According to GGA-PBE, orthorhombic ordered AlP0.5As0.5(1 1 0) (Pmn21, No. 31) (13.6 Å film) has a CBM depth below vacuum of 3.7 eV. At the GGA-PBE level, tetragonal BeZnO2(1 1 0) (I-42d, No. 122) (9.1 Å film) shows a CBM depth below vacuum of 3.6 eV. At the GGA-PBEsol level, orthorhombic InGa2P3(1 1 0) (Cmc21, No. 36) (3.9 Å film) shows a CBM depth below vacuum of 3.6 eV. At the GGA-PBE level, orthorhombic CsRbAu2Se2(0 1 0) (Amm2, No. 38) (3.6 Å film) shows a CBM depth below vacuum of 2.5 eV. At the HSE06@PBE level, a (110) film of GaAs (about 10 Å thick, with Sb for the outermost As) shows a CBM depth below vacuum of 3.9 eV. According to HSEsol, Ge substituting for N in a sheet of BN (1 in 16) has a CBM depth below vacuum of 4.2 eV. At the PW91 level, rhombohedral InAlPSb(11-20) (R3m, No. 160) (6.5 Å film) shows a CBM depth below vacuum of 4.5 eV. According to HSE06@PBE, zinc blende aluminum nitride(1 1 0) (20.1 Å film) has a CBM depth below vacuum of 2.5 eV. In experiments on AlN (P63mc), the electron affinity is 1.9 eV. At the LDA level, a 2D slab of alpha-zirconium nitride iodide (2 layers) shows a CBM depth below vacuum of 4.8 eV. According to GGA-PBE, the (10-10) surface of GaF3 (R-3c) (7.2 Å film) has a CBM depth below vacuum of 5.9 eV. According to GGA-PBE, trigonal InGaNAs(11-20) (P3m1, No. 156) (5.6 Å film) has a CBM depth below vacuum of 4.6 eV. At the rSCAN level, a 2D slab of BiSbSe3 (remark: doubtful) shows a CBM depth below vacuum of 5.1 eV. According to GGA-PBEsol, the (11-20) surface of SnGe3 (P3m1) (4.2 Å film, hydrogen-capped) has a CBM depth below vacuum of 2.9 eV. According to rev-vdW-DF2, a 2D slab of rhombohedral Sb2SeTe2 (R3m, No. 160) (1 layer) (remark: doubtful) has a CBM depth below vacuum of 4.3 eV. According to GGA-PBEsol, tetragonal rutile tin dioxide(0 0 1) (4.8 Å film) has a CBM depth below vacuum of 5.8 eV. In the lab, SnO2 (P42/mnm) shows an electron affinity of 4.8 eV. At the PBE+D3 level, trigonal Al2AsBi(11-20) (P3m1, No. 156) (12.8 Å film) shows a CBM depth below vacuum of 3.8 eV.